Simulation summary

Formula, Symmetry, Case, Theory, Remark, Result
indium interstitial in methylated silica glass (SiCOH) with two methyls per three silicon atoms, -, "charge +2, mean over cells' lowest sites", r2SCAN, the glass is a bond-switching model, "Bader effective charge of In, positive for electron loss 1.46 e; spin moment of the whole cell (N↑ − N↓) 1 Bohr magnetons"
initially clean Cu(110) after adsorption of 8.4 H atoms per nm², -, "reaction H(g) → H(surface), 0.72 nm² cell", rev-vdW-DF2//r2SCAN+rVV10, r2SCAN+rVV10 missed its lab check, mean reaction energy between zero coverage and this coverage -2.59 eV
ferroelectric Pca2_1 Hf0.5Zr0.5O2(001) film sandwiched between W(110) electrodes under short-circuit conditions, -, "8 cation planes thick, ordered alloy, bcc W strained to fit the film, abrupt single-domain model, polarization counted from cubic fluorite, with 1 O added for each outermost cation at its top interface", PBEsol on r2SCAN+rVV10 geometries, "not checked against measurements; such voltages were far off in lab checks, mostly with the wrong sign", built-in bias from the top-minus-bottom electron barrier difference at zero electric displacement 0.06 V
an extra P atom in amorphous Ta4N5, -, "relaxed from the largest voids, mean over sites", r2SCAN, this method missed its lab check; a learned potential made the glass; some hops don't start from their lowest state; some hops end in hardly any well; single hops understate the barrier to diffusion, energy barrier of the most facile single hop 2.10 eV; saddle-point energy of the lowest-barrier hop relative to bulk P 1.75 eV
gas-phase reaction PCl2(NHtBu) → PCl2 + NHtBu, -, -, PBE0-D3(BJ), not checked against measurements, "bond dissociation enthalpy at 298 K 311.0 kJ mol⁻¹; ΔrS(298 K, 1 bar) 191 J/(mol K)"
an isolated pair of neutral Os and Pb atoms, -, "lowest electronic state found, classical scattering by the repulsive part of the potential, by centre-of-mass energy", scalar-relativistic r2SCAN, not checked against measurements, diffusion cross-section Q⁽¹⁾ at E = 100 eV 6.00 Å²; diffusion cross-section Q⁽¹⁾ at E = 300 eV 3.98 Å²; diffusion cross-section Q⁽¹⁾ at E = 1000 eV 2.34 Å²; diffusion cross-section Q⁽¹⁾ at E = 3000 eV 1.36 Å²
c-Si, -, "Pt interstitial, neutral", HSE06 (partly with r2SCAN force constants) + T-matrix and Boltzmann transport, "the same calculation in r2SCAN missed its lab check; rough, as it's largely extrapolated to long waves; from a small supercell, whose images affect the defect strongly; rough, as an atom is too loosely held to be harmonic", "lattice thermal conductivity κL (300 K, 1e21 defects/cm³) 15.6 W/mK"
gas-phase reaction Si(CH3)3(OCH3) + cyclo[NHSiH2NHSiH2] → Si(CH3)3(NHSiH2NHSiH2OCH3), -, second reactant: a molecular model of a silazane ring of two Si; surface modeled: silicon nitride, PBE0-D3(BJ)//ωB97X-D3(BJ), not checked against measurements; a structure keeps a stray imaginary mode, singlet TS enthalpy relative to isolated reactants (T = 298 K) 40.3 kJ mol⁻¹
amorphous Al2O3 with 7.2 OH per nm², -, "reaction O-[C3H9Si]* + HfCl4 → O-HfCl3* + [C3H9Si]Cl at a full inhibitor layer of (dimethylamino)trimethylsilane (bound by SiMe3(NMe2) + H* → SiC3H9* + C2H7N; 2.7 per nm²), 1.11 nm² cell", r2SCAN+rVV10, one patch of a glass that a learned potential made; the slab has a lower form, QTAIM charge of the reacting O atom at the transition state -1.55 e; QTAIM charge of the reacting Si atom at the transition state 2.93 e; QTAIM charge of the reacting Hf atom at the transition state 2.49 e; QTAIM charge of the reacting Cl atom at the transition state -0.68 e
wurtzite GaN, P63mc, "F interstitial paired with a vacant Ga site, charge -2", r2SCAN, such values missed their lab check, "initial-state ΔBE(N 1s) vs. defect-free crystal (single atom at r = 1.5 Å from defect center) 1.26 eV; initial-state N 1s core-level shift (CLS) in binding energy vs. pristine bulk, mean over 3 atoms 2.6 Å from the defect centre -2.33 eV; initial-state ΔBE(N 1s) vs. defect-free crystal (single atom at r = 3.2 Å from defect center) -0.60 eV; initial-state N 1s core-level shift (CLS) in binding energy vs. pristine bulk, mean over 2 atoms 3.3 Å from the defect centre -0.52 eV"
AlI3/Al3Sc(111) with mixed Al/Sc termination, -, -, detailed balance with unit sticking on rev-vdW-DF2, this method missed its lab check on binding energies, log10 of the thermal desorption rate constant k_des in s⁻¹ at 200 °C -9.4; log10 of the thermal desorption rate constant k_des in s⁻¹ at 300 °C -4.9; log10 of the thermal desorption rate constant k_des in s⁻¹ at 400 °C -1.7
Si0.5Ge0.5(100)-(2×1):H (1 H per dimer atom), -, "reaction Si-H* + PCl3 → Si-Cl* + PHCl2, 1.22 nm² cell", r2SCAN+rVV10, one random arrangement of the alloy, "r(Si–Cl) for the bond formed, product structure 2.08 Å"
bare TiN(100) surface, -, "surface N atom (bonded to 5 Ti, and to Si of the adsorbate; 0.3 Å above the adsorbate-free surface's top heavy atom) beside intact adsorbed Si2Cl6, coverage 0.86 per nm²", r2SCAN ΔSCF on r2SCAN+rVV10 geometries, "its lab check passed, but had no case like this; partly dissociated, with a bond stretched by over 18%", "N 1s core-level binding energy (CLBE, Fermi-level reference, aligned to one measured peak) 397.30 eV; N 1s binding energy shift relative to the substrate peak 0.08 eV; initial-state component of the N 1s binding energy shift with respect to the substrate line 0.02 eV; final-state contribution to the N 1s core-level shift relative to the substrate peak 0.06 eV"
amorphous In-Ga-Zn oxide (In:Ga:Zn = 4:1:1), -, "O atom (neighbours Ga at 1.86 Å (which has 4 O), Ga at 1.99 Å (4 O), In at 2.05 Å (4 O); 2.4 Å from the defect) at an O vacancy holding two H (charge 0; as two H on metals; the missing O was bonded to 3 In and 1 Ga; nearest metals In at 2.2 Å, In at 2.2 Å, In at 2.2 Å, Ga at 2.3 Å and In at 3.1 Å)", r2SCAN, not checked against measurements; a learned potential made the glass; with the core hole its sign may differ, "initial-state O 1s core-level binding energy shift relative to the O average in the defect-free film 0.20 eV; O 1s binding energy shift in the initial-state approximation, relative to the same atom without the defect -0.54 eV"
the gas-phase dissociative ionization e⁻ + Si2H4 → SiH2⁺ + SiH2 + 2 e⁻, -, parent molecule: disilene, ωB97M-V//ωB97X-D3(BJ), not checked against measurements, thermochemical onset at 0 K 11.38 eV
wurtzite-phase GaN (0001) layer between two grounded Hf (0001) contacts, -, "8 cation planes thick, hcp Hf strained to fit the film, single domain", PBEsol on r2SCAN+rVV10 geometries, not checked against measurements; an interface reacted; a band edge may be pinned at the Fermi level, normal component of the electric field within the film (negative if directed against the polarisation) 6.3 MV/cm
aqueous oxidation of the Si-Si bond of Si(OSiH3)2(SiH3)-SiH3 (a cluster model of silicon under its native oxide) by H2O2, -, "3 further explicit waters, etchant at 1 mol/L, multistep oxidation", B3LYP-D4/C-PCM, this method missed its lab check, "Gibbs free energy rise ΔG (25 °C, between the two barrier-defining points of ωB97M-V) 96.5 kJ mol⁻¹"
gas-phase dissociative electron attachment e⁻ + NbCl4(NHMe) → NbCl4 + NHMe⁻, -, -, ωB97M-V//ωB97X-D3(BJ), not checked against measurements, thermochemical onset at 0 K 2.12 eV
amorphous indium zinc oxide with an atomic In:Zn ratio of 1:5, -, "O atom (neighbours Zn at 1.92 Å (which has 4 O), Zn at 1.99 Å (4 O), Zn at 2.01 Å (4 O), In at 2.21 Å (5 O); 2.47 Å from the defect) at interstitial H (charge 0; as H on metal; nearest metals Zn at 1.7 Å, Zn at 1.8 Å, Zn at 2.9 Å, Zn at 3.2 Å and Zn at 3.2 Å)", r2SCAN, a learned potential made the glass; this form is never the stable one in HSE06, spin-up minus spin-down s-electron count in the atomic PAW sphere 0.004 electrons; α minus β p-electron population in the atom's PAW sphere 0.085 electrons
F/α-cristobalite SiO2(101) at a coverage of 4.9 nm⁻², -, "etch step (*O)SiF3 + H2O(g) → *OH + SiF3(OH)(g) (H2O breaking the last Si-O back bond; once the site has reacted with 2 HF), 1.63 nm² cell", transition-state theory on HSE06-D3(BJ)//r2SCAN+rVV10 with a ωB97M-V cluster correction, r2SCAN+rVV10 missed its lab check on barriers, "log10 of the elementary-step rate per free surface site in s⁻¹ from the gas at p = 1 Torr and T = 25 °C -12.9; log10 of the elementary-step rate per free surface site in s⁻¹ from the gas at p = 1 Torr and T = 250 °C -6.6; log10 of the elementary-step rate per free surface site in s⁻¹ from the gas at p = 1 Torr and T = 600 °C -3.1; log10 k (k in s⁻¹, reaction from the adsorbed state, 25 °C) -10.1; log10 k (k in s⁻¹, reaction from the adsorbed state, 250 °C) -0.6; log10 k (k in s⁻¹, reaction from the adsorbed state, 600 °C) 4.4"
initially clean diamond(100)-(2×1) with symmetric dimers after adsorption of 11.9 H atoms per nm², -, "removal of one surface atom as CH4(g), 1.01 nm² cell", HSE06//r2SCAN+rVV10, not checked against measurements; an upper bound; r2SCAN+rVV10's magnetism here may be an artefact, "energy required for removal at the least strongly held site found, any ligands being taken from the surface 9.15 eV"
gaseous SiEt(OMe)⁺, -, "doublet, cation of: ethyl(methoxo)silicon", ωB97X-D3(BJ), -, Si–C distance (center to ligand) 1.873 Å; silicon–oxygen distance 1.567 Å; angle subtended at Si by C and O 115 deg
clean Ru(0001) surface, -, "triethylaluminium adsorbed, 1.01 nm² cell", transition-state theory on optB88-vdW//r2SCAN+rVV10, not checked against measurements, "activation energy for molecular desorption from the Arrhenius equation at 250 °C 2.31 eV; log10[k_des,mol (s⁻¹)] at 150 °C -8.1; log10[k_des,mol (s⁻¹)] at 250 °C -2.8; log10[k_des,mol (s⁻¹)] at 350 °C 0.8; log10[k_des,mol (s⁻¹)] at 450 °C 3.3"
Mg-doped wurtzite ZnO with Mg on 16.7% of cation sites, -, "(0001) film at -2% biaxial strain, one quasi-random Zn40Mg8O48 cell", LDA, not checked against measurements, piezoelectrically stiffened longitudinal sound velocity along the c axis 7.16 km/s
polar orthorhombic (Pca21) ZrO2 with Si on 6.25% of the cation sites, -, "(001) film at -2% biaxial strain, one quasi-random Zr30Si2O64 cell, single domain, axis 1 the long one and 3 along the polarization as counted from fluorite", r2SCAN+rVV10, not checked against measurements; functionals disagree widely, "clamped-film piezoelectric coefficient d33,f along the film normal -2.94 pm/V"
gaseous YBr3⁻, -, "doublet, anion of: yttrium tribromide", ωB97X-D3(BJ), -, ZPE 0.050 eV
amorphous HfO2 with 6.7 OH per nm², -, "surface O atom (bonded to H and Hf, and to Hf of the adsorbate; level with the adsorbate-free surface's top heavy atom; one of 2 alike) beside intact adsorbed HfI4, coverage 0.84 per nm²", HSE06 ΔSCF on r2SCAN+rVV10 geometries, "its lab check passed, but had no case like this; one small patch, and a learned potential made the glass", "O 1s core ionization energy (relative to the vacuum level of the surface with no adsorbate, calibrated using one experimental peak) 536.46 eV; O 1s binding energy shift relative to the substrate peak 2.11 eV"
"In-Ga-Zn oxide (amorphous, 2:1:1 metal atomic ratio)", -, "O atom (bonded to 2 In and 2 Zn at 1.96 to 2.22 Å), defect-free, quenched sample 3", LAK on r2SCAN geometries, such values missed their lab check; a learned potential made the glass, electric quadrupole coupling constant C_Q of the O-17 nucleus 2.15 MHz
bixbyite In2O3, -, "substitutional C impurity at the In site, on the 24d site with 6 O neighbours at a mean 2.19 Å", r2SCAN, -, carbon Bader net charge at a total defect charge of +1 2.29 e
Mo, Im-3m, "freestanding 1.1-nm-thick (100)-oriented thin film, 7 atomic layers", PBEsol on rescaled r2SCAN geometries, not checked against measurements, excess energy with respect to bulk at 0 K 0.630 eV/atom; excess energy per unit nominal surface area at 0 K 3.61 J/m²
beta-Si3N4, P63/m, "O interstitial paired with an O interstitial, charge -1, spin 1/2, about C1 symmetry, nucleus: N with 1 N at 1.36 Å and 2 Si at 1.73 to 1.75 Å, 1.36 Å from the atom with the most spin", HSE06, -, a_iso(¹⁴N) -3.09 MHz; axial part b of the ¹⁴N hyperfine interaction (A∥ = a_iso + 2b) 4.87 MHz; Voronoi spin population of the atom 0.084 electrons; net p-electron spin within the atom's projector augmented-wave sphere 0.045 electrons
a-InGaZnO4 at a low density of 4.75 g/cm³, -, "In atom (neighbours O at 2.06, 2.12, 2.14 and 2.16 Å; nearest metal Zn at 2.89 Å; 1.74 Å from the defect) with the most spin in its sphere at an O vacancy (charge +1; the missing O was bonded to 1 In, 1 Ga and 1 Zn; nearest metals In at 1.7 Å, Zn at 1.9 Å, Ga at 2.7 Å, Zn at 2.9 Å and Zn at 3.6 Å)", LAK on r2SCAN geometries, not checked against measurements; a learned potential made the glass; the isotropic part lacks core polarization; this form is never the stable one in HSE06, A_iso(¹¹⁵In) 2044 MHz; smallest-magnitude eigenvalue of the In-115 hyperfine matrix 1960 MHz; ¹¹⁵In A-tensor principal value (middle by absolute value) 1968 MHz; largest-magnitude principal value of the ¹¹⁵In hyperfine tensor 2204 MHz